Calculated properties

gallium(III) arsenide (GaAs), antisite As on the Ga sublattice next to H in an interstitial position, charge -1, atom: As with 3 Ga at 2.41 Å and 1 As at 2.96 Å, 3.0 Å from the defect / PBEsol ΔSCF on r²SCAN geometries (remark: such values missed their lab check; one k-point can split like atoms by about 0.3 eV) / ΔBE(As 3d) vs. defect-free bulk: -0.80 eV
Al2O3 on the As-terminated (001) face of In0.5Ga0.5As, As atom (bonded to 1 Al at 2.43 Å, 1 Ga at 2.43 Å and 1 In at 2.61 Å; 1.0 Å into the In0.5Ga0.5As from the interface) in a stack / PBEsol ΔSCF on HSE06 geometries (remark: atoms' shifts narrowly missed their lab check; one small model of the interface; the alloy is an ordered stand-in) / As 3d CLS vs. mean BE inside In0.5Ga0.5As: -0.67 eV / initial-state ΔBE(As 3d) vs. mean line in the In0.5Ga0.5As interior: -0.79 eV / final-state contribution to the As 3d core-level shift relative to the mean line inside the In0.5Ga0.5As: 0.12 eV
cubic boron arsenide, Si replacing B, charge +1, atom: As with 3 B at 2.06 Å and 1 Si at 2.28 Å, 2.3 Å from the defect / PBEsol ΔSCF on r²SCAN geometries (remark: such values missed their lab check) / ΔBE(As 3d) vs. defect-free bulk: 0.58 eV
CuAu-type In0.5Ga0.5As, C replacing As, In and Ga in alternate (001) planes (the real alloy is mostly random), charge -1, atom: As with 2 Ga at 2.50 to 2.57 Å and 2 In at 2.62 Å, 4.0 Å from the defect / r²SCAN ΔSCF (remark: such values missed their lab check; one k-point can split like atoms by about 0.3 eV) / ΔBE(As 3d) vs. defect-free bulk: -0.29 eV / initial-state contribution to the As 3d core-level shift relative to the perfect crystal: -0.27 eV / core-hole screening component of the arsenic 3d XPS chemical shift vs. the defect-free crystal: -0.02 eV
diamond cubic Si [Fd-3m], As on Si's site next to As on Si's site, charge 0, atom: As with 3 Si at 2.35 Å, part of the defect / r²SCAN ΔSCF (remark: such values missed their lab check; one k-point can split like atoms by about 0.3 eV) / As 3d core-level shift with respect to As_Si in the +1 charge state: -1.45 eV / initial-state As 3d binding-energy shift with respect to the As_Si defect with charge +1: -1.25 eV / final-state relaxation contribution to the As 3d BE shift (reference: As on the Si sublattice at charge +1): -0.20 eV